Simulation summary

## NbC [Fm-3m], vacancy-mediated Ni diffusion, substituting for Nb, as a complex with a vacant Nb site
DFT (r2SCAN) results
remark: this method missed its lab check; a lower path may be missing
E<sub>a</sub> for diffusion at constant c<sub>v</sub>: 3.56 eV

## the reactant complex of the gas-phase ligand exchange Hf(N(CH3)2)4 + SiH2I2 → Hf(N(CH3)2)3I + SiH2IN(CH3)2, singlet
PBE0-D3(BJ)//ωB97X-D3(BJ) results
remark: not checked against measurements
298 K enthalpy referenced to the isolated reactants: -48.9 kJ mol⁻¹

## BN [F-43m], interstitial B, net spin 1 μB at charge 0 and 0 μB at charge -1
HISS results
remark: such values missed their lab check
vertical luminescence energy for conduction-band electron capture, initial defect charge 0: 1.23 eV
vertical photoionization energy for electron emission from charge state -1: 2.33 eV
vertical emission energy for radiative hole capture at charge state -1: 4.32 eV
vertical optical transition energy for hole ionization at q = 0: 5.42 eV

## HfB<sub>2</sub> [P6/mmm], vacancy-mediated Ti diffusion, substituting for Hf, as a complex with a vacant Hf site
RPBE on r2SCAN geometries results
remark: the same calculation in r2SCAN missed its lab check; may not be converged with the cell's size
E<sub>a</sub> for diffusion at constant c<sub>v</sub>: 6.02 eV

## Ag, migration of the Mg<sub>Ag</sub>–V<sub>Ag</sub> pair, path: the lowest for long-range travel
DFT-PBEsol results
remark: this method missed its lab check
E<sub>m</sub>(ΔV/V<sub>0</sub> = -1.5%, hydrostatic strain): 0.713 eV
E<sub>m</sub>(ΔV/V<sub>0</sub> = +1.5%, hydrostatic strain): 0.644 eV
E<sub>m</sub> at -2% biaxial (111) in-plane strain, most favourable orientation: 0.718 eV
E<sub>m</sub> at +2% biaxial (111) in-plane strain, most favourable orientation: 0.602 eV
minimum hopping barrier among orientations at ε = -1% under uniaxial stress σ ∥ [100]: 0.649 eV
minimum hopping barrier among orientations at ε = +1% under uniaxial stress σ ∥ [100]: 0.619 eV

## dissociation of adsorbed PF<sub>3</sub> into PF<sub>2</sub>* and F* on Al-terminated NiAl(100)
RPBE//rev-vdW-DF2 results
remark: not checked against measurements; an adsorbate has partly split
ΔE of reaction with adsorbates at infinite separation: -1.75 eV

## a-InGaZnO<sub>4</sub> (6.9 OH/nm²), reaction O-H* + ZnMe2 → O-ZnMe* + CH4 (first ligand exchange), 1.16 nm² surface cell
r2SCAN+rVV10 results
remark: one patch of a glass that a learned potential made; charges from the smooth valence density
atoms-in-molecules (Bader) charge on the reacting hydrogen in the activated complex: 0.41 e
atoms-in-molecules (Bader) charge on the reacting zinc in the activated complex: 0.99 e
atoms-in-molecules (Bader) charge on the reacting carbon in the activated complex: -0.40 e

## bare Rh(111), C atom (in C3NiO3; bonded to O and Ni, and to Rh of the surface; one of 2 alike) of the adsorbed product of the step Ni(CO)4 → Ni(CO)3* + CO*, coverage 1.01 per nm²
r2SCAN on r2SCAN+rVV10 geometries results
remark: the product may have lower forms
Q<sub>Bader</sub> of C (ground state): 0.88 e
Bader charge on core-ionised C, counting the hole's positive charge: 0.17 e
change in adsorbate Bader electron population from the ground state to the core-hole state (overestimates electron transfer): 1.04

## the reactant complex of the gas-phase abstraction Rh(EtCp)(chd) + CH3 → Rh(cyclo[CH2CHCHCHCHCH])(EtCp) + CH4, doublet; chd: 1,3-cyclohexadiene
ωB97X-D3(BJ) results
C–H separation for the bond that undergoes scission in the reaction: 1.11 Å
C–H Mayer BO (bond cleaved in the reaction): 0.93
C–H separation for the bond created by the reaction: 2.94 Å
Mayer bond order of the new C–H bond made by the reaction: 0.00

## m-phase HfO<sub>2</sub>(010) film between TiN(001) contacts with 7.5 added oxygen atoms per square nanometer, Ti atom (bonded to 5 N at 2.00 to 2.17 Å; 2.2 Å from the defect's centre; 4.5 Å into the electrode from the electrode's outer plane) at an N vacancy (4.4 Å into the electrode from the electrode's outer plane) in a stack
LAK ΔSCF on r2SCAN geometries results
remark: atoms' shifts narrowly missed their lab check; one small model of the interface
Ti 2p3/2 BE (vs. E<sub>F</sub>, calibrated to one measured line): 454.97 eV
Ti 2p XPS peak shift on the binding-energy scale, measured from the mean position inside the defect-free electrode: -0.05 eV

## Al<sub>3</sub>Ir [P6<sub>3</sub>/mmc], Na<sub>3</sub>As-type crystal, [2-1-10] tensile test, cell otherwise free to relax
DFT (r2SCAN) results
minimum acoustic wave modulus ρv_min² (2.5% strain in tension): 42.6 GPa

## vapor-phase reaction of Rh(acac)(CO) with GeH<sub>4</sub> to form the oxidative-addition product RhH(GeH<sub>3</sub>)(acac)(CO), acac: acetylacetonate
ωB97X-D3(BJ) results
Hirshfeld charge of Rh in the first reactant: 0.26 e
length of the reacting Ge–H bond in the second reactant: 1.53 Å
MBO of the reacting Ge–H bond in reactant 2: 0.96
Hirshfeld charge at the Ge center of the second reactant: 0.24 e

## W [Pm-3n], vacancy-mediated Mn diffusion, substituting for W, as a complex with a vacant W site
DFT (r2SCAN) results
Bader charge of Mn in the lowest-energy configuration: 0.09 e
Mn magnetic moment in the lowest-energy configuration: 2.61 Bohr magnetons
relaxation volume in the lowest-energy state: -10.4 Å³
closest Mn-W contact in the lowest-energy structure: 2.77 Å

## AlN, Ta at the Al position, charge -1, spin 3/2, about Cs symmetry, nucleus: Al with 4 N at 1.85 to 1.91 Å, 5.25 Å from the atom with the most spin
PBEsol on HSE06 geometries results
remark: sensitive to the k-mesh; the isotropic part lacks core polarization
²⁷Al isotropic hyperfine coupling constant: 19.6 MHz
²⁷Al dipolar hyperfine coupling b (A<sub>∥</sub> = a<sub>iso</sub> + 2b): 0.63 MHz

## monoclinic ZrO<sub>2</sub>, Y at the Zr position paired with Si at the Zr position, charge -1, C1 symmetry, local vibrational mode: the highest of 3
DFT (r2SCAN) results
KE(defect Si)/KE(mode): 0.39
proportion of the vibrational mode's kinetic energy carried by an O neighbour 1.64 Å away from the Si of the defect (greater share of 2 such neighbours): 0.35
kinetic energy distribution (KED) fraction for the more weakly contributing of 2 O atoms located 1.64 Å from the defect Si: 0.15
fractional contribution to the kinetic energy of the mode from one oxygen atom located 1.66 Å from the defect silicon: 0.04

## ZnO, K at the Zn position, 1E20 defects/cc, defect charge -1, free-carrier scattering off
HSE06 (partly with r2SCAN force constants) + T-matrix and Boltzmann transport results
remark: the same calculation in r2SCAN missed its lab check on dopants that give free carriers; the defect's scattering is probably a little low
mean phonon relaxation rate due to defect scattering at 1.5 THz: 7.0 ns⁻¹
mean phonon relaxation rate due to defect scattering at 2 THz: 73 ns⁻¹
mean phonon relaxation rate due to defect scattering at 3 THz: 57 ns⁻¹
mean phonon relaxation rate due to defect scattering at 4 THz: 42 ns⁻¹

## gas-phase reaction Ru(cyclo[CHCHCHCHN])(EtCp) + C6H5OH → Ru(OC6H5)(cyclo[CHCHCHCHN]) + EtCpH, second reactant: a molecular model of a phenolic hydroxyl; surface modeled: an oxidised carbon mask, or a resist; EtCpH: 1-ethylcyclopentadiene
PW6B95-D3(BJ)//ωB97X-D3(BJ) results
remark: not checked against measurements; the new group bends back onto the metal, which a surface may not allow
reaction enthalpy ΔH<sub>r</sub> (298 K): 234.1 kJ mol⁻¹

## Cu [Fm-3m], Ag-S complex formed by replacing two Cu atoms with one Ag and one S, supercell with 108 lattice sites
PBEsol on rescaled r2SCAN geometries results
remark: not checked against measurements; only an order of magnitude, with no vibrational entropy
log₁₀ K<sub>pair</sub> at 100 °C (dilute-limit equilibrium ratio of pair concentration to the product of isolated-solute concentrations, all per host atom): 1.8
log₁₀ K<sub>pair</sub> at 400 °C (dilute-limit equilibrium ratio of pair concentration to the product of isolated-solute concentrations, all per host atom): 1.7

## Al<sub>2</sub>O<sub>3</sub>(1-102) (α phase) with a fluorinated surface of 8.2 terminal and 8.2 bridging F per square nanometre, etch step *AlF + *O + HF(g) + HF(g) → *AlF-F + *O-H + HF(g), where F is shared with Al (HF splitting its H-F bond over AlF and O, with a second HF as the proton's relay), at a site with one Al that starts bonded to O at 1.83, O at 1.85, O at 1.88, O at 1.94, O at 2.00 and F at 1.93 Å, 1.22 nm² cell
r2SCAN+rVV10 results
remark: the surface is metastable, as it has a lower form
ΔZPE for co-adsorption of both molecules prior to reaction: 0.12 eV

## ZrN [Fm-3m], Cu randomly substituted for Zr, c = 2.9/100 per lattice site, or 6% relative to Zr sites only
DFT-PBEsol results
typical Cu–Cu nearest-neighbor distance: 4.42 Å
typical nearest-neighbor distance from Cu to Zr: 2.81 Å
typical nearest-neighbor distance from Cu to N: 2.05 Å
typical Zr–Zr nearest-neighbor distance: 3.17 Å
typical nearest-neighbor distance from Zr to N: 2.25 Å
typical N–N nearest-neighbor distance: 3.15 Å

## hydroxylated α-cristobalite SiO<sub>2</sub>(101) (single silanols, 4.9 OH/nm²), band of the C-C stretch of CH bonded to two C and Ru (mixed with the bend of CH bonded to two C and Ru; the higher in wavenumber of 2 such; 2 modes per cell) at the reacting site before the step O-Ru(C5H5)* + H2O + H2O → O-Ru(OH)* + CpH + H2O (earlier: RuCp2 binds at O-H and loses Cp as CpH), 1.6 nm² supercell
rev-vdW-DF2 results
remark: such values missed their lab check in r2SCAN+rVV10
intensity-weighted band center in the harmonic approximation: 1341 cm-1

## AlAs, B interstitial defect, in the most stable geometry along its diffusion pathway
DFT (r2SCAN) results
remark: a rival form or path lies close; not checked against measurements
relaxation volume for q = -1, E<sub>F</sub> at the VBM: 17.0 Å³
ΔV<sub>rel</sub> (q = -1, E<sub>F</sub> = E<sub>C</sub>): 20.1 Å³

## diffusion of the pair of substitutional Nb and a vacancy on Al sites along the Σ3 (112)[1-10] symmetric tilt grain boundary in CsCl-type IrAl
RPBE results
remark: not checked against measurements
E<sub>seg</sub> relative to the same defect in bulk IrAl (negative = bound): -0.43 eV

## CaF2 [Fm-3m], La on Ca's site next to a vacancy of Ca, charge -1, atom: F with 3 Ca at 2.24 to 2.25 Å, 2.6 Å from the defect
r2SCAN ΔSCF results
remark: such values missed their lab check, which had only other elements
ΔBE(F 1s) vs. defect-free bulk: -1.21 eV
initial-state term of ΔE<sub>B</sub>(F 1s) (defective minus perfect crystal): -1.25 eV
screening contribution to the F 1s binding-energy shift with respect to the pristine crystal: 0.04 eV

## the reaction Ti(CH3)Cl3* → TiCl3* + CH3* on Al-terminated Al3Ti(110) precovered with 10.7 C per nm², 1.4 nm² cell
harmonic transition-state theory on rev-vdW-DF2 results
remark: this method missed its lab check on clean surfaces' barriers; the surface itself rearranges; the layer rearranges into a lower form than its reference; an adsorbed state may be short-lived; it may split as it lands; the layer has a lower arrangement that the search missed; counts from the reactant's rearranged layer; the top may be too high, as its layer is in a higher form than the reactant's; may include a further rebuilding of the surface
decadic logarithm of the forward rate coefficient in s⁻¹ at 200 °C: 7.3
decadic logarithm of the forward rate coefficient in s⁻¹ at 300 °C: 8.4
decadic logarithm of the forward rate coefficient in s⁻¹ at 400 °C: 9.2

## gas-phase ligand-exchange reaction InCl<sub>3</sub> + Ga(CH<sub>3</sub>)<sub>3</sub> → In(CH<sub>3</sub>)Cl<sub>2</sub> + Ga(CH<sub>3</sub>)<sub>2</sub>Cl
ωB97X-D3(BJ) results
entropy change of the reaction at 298 K and 1 bar: 16.1 J/(mol K)
ΣZPE(products) − ΣZPE(reactants): 2.7 kJ mol⁻¹

## W substituting for Mo in an amorphous Al<sub>2</sub>O<sub>3</sub> capacitor with Mo(110) electrodes and 6.2 additional O atoms per nm², electrode termination layer at interface 1, bonded to 6 Mo and 3 O atoms, sheet density 8.9×10¹³/cm²
hybrid DFT (HSE06) results
remark: one site in one model; a hybrid's energy for a metal is a doubtful reference; not checked against measurements
formation energy at the electrode's Fermi level (against bcc W and bcc Mo): 0.25 eV

## a-Nb<sub>2</sub>O<sub>5</sub>, reaction Nb-O + CH3OH → Nb-OCH3 + H-O of one molecule with one Nb-O bond, initial adsorbate-free structure, one representative bond, r = 1.83 Å, attacked atom Nb (neighbors O ×5), leaving atom O (neighbors Nb ×2, bond angle 136°)
r2SCAN+rVV10 results
remark: a learned potential made the glass
partial charge of the attacked niobium from Bader analysis: 2.83 e
Bader effective charge of the departing O atom: -1.10 e

## Sc in place of one Pd atom 4.5 Å below the Pd(111) surface
rev-vdW-DF2 results
Δz of Sc from the topmost clean-surface atoms (positive outward): -4.47 Å
off-center displacement of Sc: 0.03 Å
shortest Sc–Pd distance: 2.75 Å
Bader charge on Sc: 1.54 e
maximum host-atom displacement: 0.05 Å

## Si<sub>0.5</sub>Ge<sub>0.5</sub> grown pseudomorphically on Si(001), Ge atom (bonded to 1 Si at 2.42 Å and 2 Ge at 2.45 to 2.60 Å; 2.0 Å from the defect's centre; 4.9 Å into the Si0.5Ge0.5 from the interface) at a Si vacancy (charge 0; 3.5 Å into the Si0.5Ge0.5 from the interface) in a stack
HSE06 ΔSCF results
remark: atoms' shifts narrowly missed their lab check; one small model of the interface
Ge 2p core-level shift relative to the same atom in the defect-free structure: -0.05 eV

## •N=Si2 center near the interface of Si<sub>2</sub>N<sub>2</sub>O on Si(001), 3.2 Å into the amorphous Si2N2O from interface 2, total charge 0, reaction: N• + H2 → N-H + H
r2SCAN+rVV10 results
remark: one path at one site in one model; only one step of a longer route, starting from an intermediate; not checked against measurements
barrier height for the reverse reaction: 0.65 eV

## amorphous InGaZnO_x (In/Ga/Zn molar ratio 1/1/2), O atom (bonded to 2 Ga and 1 Zn; 3.11 Å from the defect) at interstitial H (charge -1; as H on metal; nearest metals Zn at 1.6 Å, Ga at 1.7 Å, Ga at 3.5 Å, In at 3.5 Å and In at 3.6 Å)
HSE06 on r2SCAN geometries results
remark: such values missed their lab check; a learned potential made the glass; usually not the lowest form at this charge
¹⁷O quadrupole coupling constant (C_Q): 5.53 MHz